With DFT-PBEsol, we obtain for cubic MgScCuZn in F4̄3m, #216 a formation enthalpy of -0.26 eV atom⁻¹.
With DFT (LDA), we obtain for rhombohedral Sc₂Se₃ in R3̄m, #166 (remark: doubtful: it includes the strain energy of another functional's geometry) a formation enthalpy of -1.67 eV atom⁻¹.
With r2SCAN+D3(BJ), we obtain for a two-dimensional structure of trigonal ZnIn₂Se₄ in P3m1, #156 (1 monolayer) a formation enthalpy of -0.61 eV atom⁻¹.
Calculations on tetragonal ZrPbO₄ in I4₁/a, #88 with r2SCAN-L (remark: doubtful: it includes the strain energy of another functional's geometry) yield a formation enthalpy of -2.28 eV atom⁻¹.
Calculations on tetragonal ordered ZrPdCuGa₀.₅Al₀.₅ in P4̄m2, #115 with DFT-r2SCAN yield a formation enthalpy of -0.59 eV atom⁻¹.
With vdW-DF2, we obtain for a two-dimensional structure of monoclinic HfTeSe₄ in P2/m, #10 (1 monolayer) (remark: doubtful: it includes the strain energy of another functional's geometry) a formation enthalpy of -0.49 eV atom⁻¹.
With DFT-HSE06, we obtain for tetragonal V₈N in P4₂/mnm, #136 (remark: doubtful: it includes the strain energy of another functional's geometry) a formation enthalpy of -0.41 eV atom⁻¹.
Calculations on Sc8Te3S in I4mm with DFT-r2SCAN yield a formation enthalpy of -0.94 eV atom⁻¹.